1. zircon-type HfSiO4, vacancy on the Hf sublattice (V_Hf): r2SCAN (remark: v_Hf(-4) may not be converged) (-2/-4) level relative to the valence band maximum 1.22 eV
2. Y2FeGa8(101) surface (No. 123), a half-occupied layer of Ga termination above Ga and Y: r2SCAN out-of-plane displacement of outer gallium atoms (positive away from the slab centre) -0.17 angstrom
3. RbMnCl3·2H2O(021) surface (No. 2), Cl0.5H (out of ClH) termination above a half-occupied layer of RbMnClH2O2, 0.5 Cl (out of ClH) and ClH, from the bulk band edges: r2SCAN+U ionization potential (IP) 6.29 eV
4. Rb2Mg5As4 (Cmcm), Mg vacancy, site 4c at 0 0.01 0.25, in the growth that favours it most: r2SCAN+rVV10 with HSE06 band edges defect formation energy ΔH_D,q (q = 0, E_F = E_V) 1.89 eV, defect formation energy ΔH_D,q (q = -1, E_F = E_V) 2.36 eV, defect formation energy ΔH_D,q (q = -2, E_F = E_V) 3.51 eV
5. Ag2GeO3 (No. 19), vacancy on the O sublattice (V_O), site 4a at 0.15 0.92 0.96, in equilibrium with the phases into which the crystal would decompose: r2SCAN with HSE06 band edges (remark: further charges may be stable) defect formation energy ΔH_D,q (q = 0, E_F = E_V) 1.67 eV
6. Ge2O3(0001) surface (No. 148), Ge termination above 3 O, from the bulk band edges: HSE06 ionization potential (IP) 5.96 eV
7. SrNiRhSn2 (P4/nmm), neutral Rh vacancy, Rh-rich: r2SCAN formation energy 1.38 eV
8. Ca3InP3 (No. 62), P-site C (C_P), site 4c at 0.05 0.25 0.37: HSE06 (remark: further charges may be stable) (0/-1) level relative to the valence band maximum 0.11 eV, (0/-1) level's depth below the conduction band minimum 1.56 eV
9. GaSb, P_i diffusion, q = -1: RPA+ on HSE06's orbitals (remark: The final single points moved r2SCAN's barrier by +0.25 eV, so it depends on the k-points, or on which electronic state a run finds) E_m (3D) 0.80 eV
10. SrAs2O6 (No. 162), O-site N (N_O): r2SCAN with HSE06 band edges zero-phonon line (ZPL) for hole capture at q = -1 3.12 eV, relaxation energy E_rel (hole capture, initial charge -1) 1.22 eV, mean phonon energy of the q → q + 1 hole-capture transition with q = -1 64 meV, lower bound on the electron–phonon coupling strength (Huang–Rhys S) for hole capture at defect charge -1 19.2, classical NMP hole-capture barrier (initial charge state -1) 0.73 eV, PL band maximum ħω_max for radiative capture of a VBM hole in charge state -1 1.89 eV
11. Fe6AlSi (P4/mmm), neutral Si vacancy, Si-rich: r2SCAN formation energy 2.74 eV
12. Co2GaAl (Fm-3m), (100) surface, ending in half a plane of GaAl over 2 Co: r2SCAN electron work function 4.44 eV